{"formula": "rhombohedral Sb2 Sn1 Te4", "sg": "R-3m", "case": "Sb-site Pd, 1 in every 8 substituted", "xc": "PET-OMat-S (machine-learned potential)", "remark": "doubtful: it includes the strain energy of another functional's geometry", "substitution energy E_sub [eV]": 0.29}
{"formula": "Y2NiN2", "sg": "I4/mmm", "case": "Co substituting for Ni, 1 in 5", "xc": "PBEsol", "substitution energy E_sub [eV]": 0.47}
{"formula": "Al3P2As", "sg": "Cmc21", "case": "Sn substituting for Al (site 2 of 3), 1 in 36", "xc": "r²SCAN", "substitution energy E_sub [eV]": 2.38}
{"formula": "triclinic In2 Pt2 Sr1", "sg": "P-1", "case": "In-site Pb (4-fold site), 1 in every 12 substituted", "xc": "PBEsol", "substitution energy E_sub [eV]": 0.46}
{"formula": "B-Nb2O5", "case": "Nb-site Zr, 1 in every 8 substituted", "xc": "r2SCAN+D3(BJ)-ATM", "substitution energy E_sub [eV]": 0.61}
{"formula": "orthorhombic Ca2 O4 Sn1", "sg": "Pbam", "case": "O-site P (4-fold site), 1 in every 16 substituted", "xc": "PBEsol", "substitution energy E_sub [eV]": 6.11}
{"formula": "orthorhombic Ag3 P1 S4", "sg": "Pmn2_1", "case": "S-site I (site 2 of 3), 1 in every 16 substituted", "xc": "r2SCAN+rVV10", "substitution energy E_sub [eV]": 0.90}
{"formula": "MgCdSSe", "sg": "Pm", "case": "Cl substituting for S (next to 3 Cd and 1 Mg), 1 in 8", "xc": "LDA", "remark": "doubtful: it includes the strain energy of another functional's geometry", "substitution energy E_sub [eV]": 0.63}
{"formula": "BaCa2MgSi2O8", "sg": "P-3", "case": "Fe substituting for Si, 1 in 6", "xc": "HSE06", "remark": "doubtful: it includes the strain energy of another functional's geometry", "substitution energy E_sub [eV]": 6.63}
{"formula": "cubic double perovskite Sr2AlNbO6", "case": "Nb-site Co, 1 in every 4 substituted", "xc": "TM", "remark": "doubtful: it includes the strain energy of another functional's geometry", "substitution energy E_sub [eV]": 8.49}
{"formula": "hexagonal Al5 W1", "sg": "P6_322", "case": "Al-site Fe (site 2 of 3), 1 in every 40 substituted", "xc": "HSE06", "remark": "doubtful", "substitution energy E_sub [eV]": 0.51}
{"formula": "1T-TiS2", "sg": "P-3m1", "case": "Nb substituting for Ti, 1 in 9", "xc": "PBEsol", "remark": "doubtful: it includes the strain energy of another functional's geometry", "substitution energy E_sub [eV]": 0.89}
{"formula": "trigonal C2 P2 Ti3 V1", "sg": "P3m1", "case": "vanadium-site W, 1 in every 4 substituted", "xc": "SevenNet-l3i5 (machine-learned potential)", "substitution energy E_sub [eV]": 1.11}
{"formula": "HfTiS2Se2", "sg": "P3m1", "case": "N substituting for S (site 2 of 4), 1 in 12", "xc": "HSE06+D3(BJ)", "remark": "doubtful: it includes the strain energy of another functional's geometry", "substitution energy E_sub [eV]": 1.34}
{"formula": "hexagonal Al1 C1 Ta1 Ti1", "sg": "P-6m2", "case": "C-site S, 1 in every 8 substituted", "xc": "PBEsol", "substitution energy E_sub [eV]": 1.02}
{"formula": "hexagonal C1 Ga1 V2", "sg": "P6_3/mmc", "case": "C-site Br, 1 in every 8 substituted", "xc": "PET-MAD-S 1.6 (machine-learned potential)", "substitution energy E_sub [eV]": 5.22}
{"formula": "A15 V3Si", "sg": "Pm-3n", "case": "vanadium-site Ru, 1 in every 24 substituted", "xc": "optB88-vdW", "remark": "doubtful: it includes the strain energy of another functional's geometry", "substitution energy E_sub [eV]": -0.94}
{"formula": "tetragonal C2 Mg1", "sg": "P4_2/mnm", "case": "Mg-site Ba, 1 in every 8 substituted", "xc": "r2SCAN+rVV10", "remark": "doubtful: it includes the strain energy of another functional's geometry", "substitution energy E_sub [eV]": 1.03}
{"formula": "monoclinic S8 Sn3 Ta1", "sg": "P2/m", "case": "S-site P (site 1 of 4), 1 in every 16 substituted", "xc": "r²SCAN", "remark": "doubtful: it includes the strain energy of another functional's geometry", "substitution energy E_sub [eV]": 2.16}
{"formula": "trigonal Ba1 Ca1 Li2 P2", "sg": "P-3m1", "case": "Ba-site Rb, 1 in every 4 substituted", "xc": "HSE06", "remark": "doubtful: it includes the strain energy of another functional's geometry", "substitution energy E_sub [eV]": 2.72}
{"formula": "AlSb", "sg": "F-43m", "case": "W substituting for Al, 1 in 27", "xc": "r2SCAN+D3(BJ)", "remark": "doubtful: it includes the strain energy of another functional's geometry", "substitution energy E_sub [eV]": 4.36}
{"formula": "orthorhombic Au1 K1 P1 Rb1", "sg": "Ama2", "case": "P-site As, 1 in every 8 substituted", "xc": "TM", "remark": "doubtful: it includes the strain energy of another functional's geometry", "substitution energy E_sub [eV]": -0.11}
{"formula": "Dion–Jacobson layered perovskite CsSr2Nb3O10", "case": "Nb-site Mo (6-fold site), 1 in every 6 substituted", "xc": "LDA", "remark": "doubtful: it includes the strain energy of another functional's geometry", "substitution energy E_sub [eV]": 2.38}
{"formula": "tetragonal Ca1 In5 Pt1", "sg": "P4/mmm", "case": "Pt-site Co, 1 in every 4 substituted", "xc": "r²SCAN", "substitution energy E_sub [eV]": 1.91}